Formula & Symmetry & Case & Method & Volume [Å³ per atom] \\
\hline
monoclinic AgBe₄Au₇O₁₆ & C2/m, no. 12 & - & r2SCAN+rVV10 & 12.0 \\
CsTi2W5Si14N28 & Pm & - & r2SCAN meta-GGA & 13.2 \\
orthorhombic lithium metathioborate & Pna2₁, no. 33 & - & r2SCAN meta-GGA & 14.9 \\
monoclinic LaTiSbO₆ & P2/m, no. 10 & - & r2SCAN meta-GGA & 13.7 \\
cubic silicon ditelluride & I4̄3m, no. 217 & - & r2SCAN+rVV10 & 41.7 \\
orthorhombic Ti₂Mo₂N₃ & Cmmm, no. 65 & - & DFT (PBEsol) & 10.4 \\
TiRh3Al2 & C2/m & - & r2SCAN meta-GGA & 13.8 \\
tetragonal Ni₃Pt₂Ga₁₀ & P4/mbm, no. 127 & - & r2SCAN meta-GGA & 15.7 \\
C14 TmMg₂ & - & - & r2SCAN meta-GGA & 25.1 \\
tetragonal LiPt₂Al & I4/mmm, no. 139 & - & r2SCAN+rVV10 & 13.2 \\
trigonal Hf₄Ti₃In₂PbB₆N₂ & P3m1, no. 156 & - & r2SCAN meta-GGA & 13.3 \\
orthorhombic NiPSe & Pbca, no. 61 & - & r2SCAN meta-GGA & 15.8 \\
rhombohedral NaAg₃Ru₄O₁₂ & R3̄m, no. 166 & - & r2SCAN meta-GGA & 12.9 \\
monoclinic Ba₂H₃(OH) & P2₁/m, no. 11 & - & r2SCAN+rVV10 & 15.7 \\
monoclinic Hf₅SnN₈ & C2/m, no. 12 & - & r2SCAN meta-GGA & 13.1 \\
monoclinic Ta₆B₄C₅ & C2/m, no. 12 & no spin & r2SCAN meta-GGA & 10.1 \\